{"formula": "2H-MoS2", "sg": "P63/mmc", "case": "interstitial H next to interstitial H, 2H polytype, at the measured lattice, charge 0, atom: Mo with 6 S at 2.38 to 2.41 Å, 4.7 Å from the defect", "xc": "r2SCAN ΔSCF", "remark": "such values missed their lab check, which had only other elements", "Mo 3d core-level shift relative to the perfect crystal [eV]": -0.03, "Mo 3d initial-state CLS vs. defect-free bulk [eV]": -0.03, "final-state term of the Mo 3d CLS (referenced to the defect-free bulk) [eV]": 0.00}